Computed values

We ran LAK on r2SCAN geometries on an O atom (bonded to 2 In and 1 Zn; 2.92 Å from the defect) at interstitial H (charge -1; as a hydroxyl; nearest metals Zn at 2.5 Å, In at 2.7 Å, In at 2.9 Å, Zn at 3.0 Å and In at 3.4 Å) in InGaZnO4 in a low-density amorphous state at 5.24 g/cm³ (remark: such values missed their lab check; a learned potential made the glass; the structure isn't a minimum in HSE06; it may ionize in a larger cell; metals trap two of the electrons, and in HSE06 such forms are almost never as stable as charge +1) and found that its nuclear quadrupole coupling constant C_Q of ¹⁷O is 4.43 MHz.